Compound; Space group; System; Functional; Remark; Result
molybdenite (MoS2); P6_3/mmc; substitutional Rh impurity at the Mo site, at the chemical-potential limit giving the lowest formation energy, Δμ(Rh) = -1.17 eV, Δμ(Mo) = -2.38 eV (elemental references); r²SCAN+rVV10 with HSE06 band edges; "a lower state may be missing; not checked against measurements"; formation energy with Fermi level at valence band top (charge -2) 5.06 eV
4H-SiC; -; substitutional Cl impurity at the C site, C_h site, net magnetic moment 0 μB when the charge is +1 and 1 μB when it is 0; HISS + one-dimensional multiphonon theory with HSE06 coupling; "the spin is unsure; from an extrapolated curve; near or past the s-wave limit, so it only shows fast capture; such values missed their lab check badly, and real capture can be far faster"; direct multiphonon capture cross-section at 300 K (electron capture at charge +1) 2.3e-13 cm²
isolated slab with 8 metal-atom layers built from bulk ferroelectric Pca21 Hf0.5Zr0.5O2 in the (011) orientation; -; polar axis [001], Hf planes alternating with Zr planes, adsorbed F⁻ (positive face) and F on O sites (negative face), each at a coverage of 1 per 37 Å²; one-shot HSE06 on r²SCAN+rVV10 orbitals and geometries; not checked against measurements; "surface energy (mean of both faces, relative to the crystal and free HF and H2O at 0 K) 0.86 J/m²; energy relative to the bulk monoclinic (P21/c) phase and free HF and H2O at 0 K 316.6 meV per cation; energy of the crystal that it was cut from relative to the bulk monoclinic (P21/c) phase 66.1 meV per cation"
gaseous FeCpH(CO); -; name: carbonyl(cyclopentadienyl)hydridoiron; B2GP-PLYP-D3(BJ)//ωB97X-D3(BJ); "not checked against measurements; spin-contaminated"; "vertical ionization energy 8.12 eV; vertical electron affinity 1.21 eV; adiabatic electron affinity 1.61 eV; anion vertical detachment energy 1.56 eV"
the reaction SiI2* → SiI* + I* on Si-terminated CoSi2(111); -; -; RPBE//rev-vdW-DF2; -; "activation barrier from the adsorbed reactant 0.26 eV; energy of the transition state relative to the gas-phase reactant -1.36 eV"
reaction Ni(Me-amd)* + H* → Ni* + HMe-amd* on Ni/Si-terminated NiSi(111); -; HMe-amd: N,N'-dimethylacetamidine, Me-amd: N,N'-dimethylacetamidinate; r²SCAN+rVV10//rev-vdW-DF2; this method puts whole depositions too far uphill; reaction energy (each species adsorbed separately) 0.23 eV
SiF4 adsorbed on bare Si(100), with buckled dimers (p(2×2)); -; coverage 0.85 per nm², reacted: split into SiF3 (on Si) and F (on Si), 1 Si-F bond opened; r²SCAN+rVV10; "this method missed its lab check; other products may be lower"; reactive adsorption energy from the gas (negative if exothermic) -1.81 eV
fcc Au; -; substitutional Fe; r2SCAN; "a doubtful electronic state; the same calculation in PBEsol missed its lab check"; isotropic principal value of the elastic dipole (positive if it expands the crystal) -3.3 eV
Si2H6(ads) on the mixed Si–Ti termination of C54-TiSi2(131) (unit cell edges a < b < c); -; -; r²SCAN+rVV10//rev-vdW-DF2; the same calculation in rev-vdW-DF2 missed its lab check; "adsorption energy (negative if bound) -1.76 eV; formation energy (against SiH4(g) and H2(g)) -1.64 eV"
monoclinic As2Se3; P2_1/c; substitutional Mg impurity at the As site, site 4e (3 × Se, mean bond length 2.42 Å); HSE06; "a charge may not be stable; not checked against measurements"; "transition level above valence band (+3/+1) 0.13 eV; transition level below conduction band (+3/+1) 1.93 eV"
wurtzite GaN; -; substitutional Sb impurity at the Ga site, total magnetic moment 1 μB for q = +1 and 0 μB for q = 0; DD-r²SCAN; "one vibration describes it poorly; from an extrapolated curve; such barriers missed their lab check, and real ones can be far lower"; classical capture barrier from the configuration-coordinate curves (hole capture at charge 0) 1.04 eV
the gas-phase reaction SnCl4 + H2S → SnCl3(SH) + HCl; -; -; CCSD(T)//PBE0-D3(BJ); not checked against measurements; reaction enthalpy at 298 K 15.4 kJ/mol
amorphous Ga-Zn oxide (Ga:Zn = 1:2); -; "Ga atom (bonded to 4 O; to 5 O without the defect; 3.41 Å from the defect) at interstitial H (charge -1; as H on metal; nearest metals Zn at 1.6 Å, Zn at 1.8 Å, Ga at 2.8 Å, Ga at 2.9 Å and Ga at 3.1 Å)"; r2SCAN; "not checked against measurements; a learned potential made the glass; usually not the lowest form at this charge; without the cell's charged background, about 0.2 eV higher per unit of positive charge; with the core hole its sign may differ"; "initial-state Ga 1s binding-energy shift (relative to its element's mean in the defect-free film) 0.29 eV; initial-state Ga 1s binding-energy shift (relative to the same atom without the defect) -0.16 eV"
reaction Hf(CH3NCH2)(N(CH3)2)* → Hf(N(CH3)2)* + CH3NCH2* on Si-terminated HfSi(210) (axes b < c < a); -; -; optB88-vdW//rev-vdW-DF2; this method puts whole depositions too far uphill; reaction energy (each species adsorbed separately) 1.33 eV
α-cristobalite SiO2 (101) with silanol number α_OH = 4.9 nm⁻² (single silanols); -; "Cl atom (in Cl3HTa; bonded to Ta; Cl-Ta 2.35 Å; one of 2 alike) of the adsorbed product of the step O-TaCl4* + SiH4 → O-TaHCl3* + SiH3Cl (earlier: TaCl5 binds at O-H and loses Cl as HCl), adsorbate coverage of 0.61 per nm²"; r²SCAN+rVV10; the product may have lower forms; height above the adsorbate-free surface's top heavy atom 2.6 Å
the aqueous cleavage of the Ge-O bond of Ge(OH)3-OSiH3 (a cluster model of SiGe's oxide) by acid hydrolysis with H3O⁺; -; 3 further explicit waters, etchant at 1 mol/L, associative path; PBE0-D3(BJ)/SMD//B3LYP-D4; "this method missed its lab check; in ωB97M-V/SMD it lies below a neighboring minimum, so is no barrier from that side; probably too high, as the hydronium must stay beside the bond"; Gibbs energy of the second transition state relative to the separated reactants (H transfer, 25 °C) 53.4 kJ/mol
bare Ru(0001); -; "reaction Hf(NMe2)4 → Hf(NMe2)3* + NMe2* (Hf(NMe2)4 = tetrakis(dimethylamido)hafnium) at a full inhibitor layer of acetic acid (bound by AcOH → C2H3O2* + ½ H2; 7.6 per nm²), 1.57 nm² cell, gas at 10 Pa"; transition-state theory on optB88-vdW//r²SCAN+rVV10; "not checked against measurements; from a constrained structure, not a true saddle; the inhibitors move aside, over an unknown barrier; with estimated vibrations"; log10 of the rate constant of the reaction from the adsorbed state in s⁻¹ (250 °C) -42.8
IrAl3; P6_3/mmc; randomly distributed Al vacancies, defect-to-lattice-site ratio 6.2:100, corresponding to 8% of the aluminum positions; LDA on PBEsol geometries; the perfect host distorts too; density of states at the Fermi level 0.19 states/(eV atom)
Cl substituting for Sc at the Σ5 (210)[001] symmetric tilt grain boundary in L12 Al3Sc; -; 0.89 solute atoms per nm²; PBEsol; not checked against measurements; segregation energy from the same sort of site in bulk Al3Sc (negative if bound) (most stable site) -0.99 eV
gaseous TaI2; -; name: tantalum diiodide; PBE0-D3(BJ)//ωB97X-D3(BJ); "not checked against measurements; a ground state's spin is unsure"; "vertical ionization energy 7.55 eV; adiabatic ionization energy 7.33 eV; adiabatic electron affinity 1.65 eV"
C; Fd-3m; F on C's site, charge 0, spin 3/2, about C3v symmetry, nucleus: C with 4 C at 1.53 to 1.55 Å, 2.31 Å from the atom with the most spin, mean of 3 alike; PBEsol on HSE06 geometries; "a state with opposed spins is lower; not HSE06's ground state"; "isotropic ¹³C hyperfine coupling a 16.2 MHz; axial ¹³C hyperfine coupling b (A∥ = a + 2b) 1.85 MHz; net spin on the atom (in its Voronoi cell) 0.047 electrons"
chlorine substituting for selenium in a free-standing black-phosphorus-like puckered SnSe monolayer; -; -; dielectric-dependent range-separated hybrid r²SCAN; a charge is only barely stable; "most stable charge with Fermi level in mid gap 1 e; highest stable charge 1 e; lowest stable charge -2 e"
chlorine-covered germanium (001) 2×1 surface; -; neutral As atom on Ge's site, 1.28 nm² surface cell; rev-vdW-DF2//r²SCAN+rVV10; r2SCAN+rVV10 missed its lab check; "segregation energy from the ninth atomic layer to the sixth atomic layer (negative if favourable) -0.09 eV; segregation energy from the ninth atomic layer to the top atomic layer, with that site's Cl gone to the gas as ½ Cl2 (negative if favourable) 0.53 eV"
the gas-phase ion-pair formation e⁻ + SO → S⁺ + O⁻ + e⁻; -; -; PBE0-D3(BJ)//ωB97X-D3(BJ); not checked against measurements; thermochemical threshold energy at 0 K 14.44 eV